{"formula": "FeZrTe", "sg": "F-43m", "xc": "HSE06 + SOC", "undoped carriers of each sign (900 K) [per cm³]": 1.2e+16}
{"formula": "orthorhombic Ag2HgSiO4", "sg": "#42", "xc": "HSE06 + SOC", "undoped carriers of each sign (600 K) [per cm³]": 2.2e+15, "undoped carriers of each sign (900 K) [per cm³]": 1.6e+17}
{"formula": "hexagonal KMo3S3", "sg": "#176", "xc": "HSE06 + SOC", "undoped carriers of each sign (300 K) [per cm³]": 4e+19, "undoped carriers of each sign (600 K) [per cm³]": 6e+19, "undoped carriers of each sign (900 K) [per cm³]": 8.2e+19}
{"formula": "Rh6Sn5B2", "sg": "P-62m", "xc": "HSE06 + SOC", "undoped carriers of each sign (300 K) [per cm³]": 1.5e+21, "undoped carriers of each sign (600 K) [per cm³]": 1.6e+21, "undoped carriers of each sign (900 K) [per cm³]": 1.7e+21}
{"formula": "η-carbide Nb3Cr3C", "xc": "HSE06 + SOC", "undoped carriers of each sign (300 K) [per cm³]": 8.3e+19, "undoped carriers of each sign (600 K) [per cm³]": 2.4e+20, "undoped carriers of each sign (900 K) [per cm³]": 5.2e+20}
{"formula": "Mg2ZnN2", "sg": "C2/m", "xc": "r2SCAN + SOC", "remark": "The undoped crystal's own electrons and holes change the coefficient by 10 μV/K or more up to 10¹⁹ per cm³ at 900 K, and the second set's often at heavier doping and lower temperature too. Those values hang on the gap, and on giving electrons and holes the same relaxation time. r2SCAN usually makes a gap too narrow. HSE06 gives these bands a gap of 1.71 eV", "undoped carriers of each sign (600 K) [per cm³]": 4.6e+15, "undoped carriers of each sign (900 K) [per cm³]": 2.5e+17}
{"formula": "tetragonal Hg2SnSiP4", "sg": "#82", "xc": "HSE06 + SOC", "undoped carriers of each sign (900 K) [per cm³]": 1.6e+16}
{"formula": "rhombohedral ordered Sn0.125Ge0.875Te", "sg": "#160", "xc": "r2SCAN + SOC", "remark": "The undoped crystal's own electrons and holes change the coefficient by 10 μV/K or more up to 10¹⁸ per cm³ at 600 K and up to 10¹⁹ at 900 K, and the second set's often at heavier doping and lower temperature too. Those values hang on the gap, and on giving electrons and holes the same relaxation time. r2SCAN usually makes a gap too narrow. HSE06 gives these bands a gap of 0.53 eV", "undoped carriers of each sign (300 K) [per cm³]": 4.7e+15, "undoped carriers of each sign (600 K) [per cm³]": 8.4e+17, "undoped carriers of each sign (900 K) [per cm³]": 7.3e+18}
{"formula": "Cu2ZnGeTe4", "sg": "I-42m", "xc": "r2SCAN + SOC", "remark": "The undoped crystal's own electrons and holes change the coefficient by 10 μV/K or more up to 10²⁰ per cm³ at 300 K, up to 10²⁰ at 600 K and up to 10²⁰ at 900 K, and the second set's often at heavier doping and lower temperature too. Those values, of which some even have their sign reversed, hang on the overlap, and on giving electrons and holes the same relaxation time. r2SCAN can close a real gap. HSE06 gives these bands a gap of 0.22 eV", "undoped carriers of each sign (300 K) [per cm³]": 6.1e+19, "undoped carriers of each sign (600 K) [per cm³]": 8.1e+19, "undoped carriers of each sign (900 K) [per cm³]": 1.2e+20}
{"formula": "trigonal MoSeS (molybdenum sulfide selenide)", "sg": "#164", "xc": "r2SCAN + SOC", "remark": "The undoped crystal's own electrons and holes change the coefficient by 10 μV/K or more up to 10¹⁹ per cm³ at 900 K, and the second set's often at heavier doping and lower temperature too. Those values hang on the gap, and on giving electrons and holes the same relaxation time. r2SCAN usually makes a gap too narrow. HSE06 gives these bands a gap of 1.26 eV", "undoped carriers of each sign (600 K) [per cm³]": 4.1e+16, "undoped carriers of each sign (900 K) [per cm³]": 1.2e+18}
{"formula": "monoclinic CuTaO3", "sg": "#12", "xc": "r2SCAN + SOC", "remark": "The undoped crystal's own electrons and holes change the coefficient by 10 μV/K or more up to 10¹⁸ per cm³ at 900 K, and the second set's often at heavier doping and lower temperature too. Those values hang on the gap, and on giving electrons and holes the same relaxation time. r2SCAN usually makes a gap too narrow. HSE06 gives these bands a gap of 2.84 eV; The holes are so heavy that they may hop rather than move in bands, which the calculation assumes", "undoped carriers of each sign (900 K) [per cm³]": 4.6e+16}
{"formula": "orthorhombic BaAu2SnS4", "sg": "#23", "xc": "HSE06 + SOC", "undoped carriers of each sign (900 K) [per cm³]": 4.3e+15}
{"formula": "orthorhombic CuPtGaO4", "sg": "#74", "xc": "r2SCAN + SOC", "remark": "The undoped crystal's own electrons and holes change the coefficient by 10 μV/K or more up to 10¹⁹ per cm³ at 600 K and up to 10²⁰ at 900 K, and the second set's often at heavier doping and lower temperature too. Those values, of which some even have their sign reversed, hang on the gap, and on giving electrons and holes the same relaxation time. r2SCAN usually makes a gap too narrow. HSE06 gives these bands a gap of 1.43 eV; The holes are so heavy that they may hop rather than move in bands, which the calculation assumes", "undoped carriers of each sign (300 K) [per cm³]": 6.6e+15, "undoped carriers of each sign (600 K) [per cm³]": 2.6e+18, "undoped carriers of each sign (900 K) [per cm³]": 3e+19}
{"formula": "orthorhombic PdSnS", "sg": "#29", "xc": "HSE06 + SOC", "undoped carriers of each sign (300 K) [per cm³]": 2.1e+16, "undoped carriers of each sign (600 K) [per cm³]": 2.4e+18, "undoped carriers of each sign (900 K) [per cm³]": 1.6e+19}
{"formula": "trigonal BaAg2Se2", "sg": "#164", "xc": "HSE06 + SOC", "undoped carriers of each sign (900 K) [per cm³]": 2.1e+15}
{"formula": "tetragonal BaSr2AsN", "sg": "#123", "xc": "HSE06 + SOC", "undoped carriers of each sign (300 K) [per cm³]": 3.4e+14, "undoped carriers of each sign (600 K) [per cm³]": 1.5e+17, "undoped carriers of each sign (900 K) [per cm³]": 1.8e+18}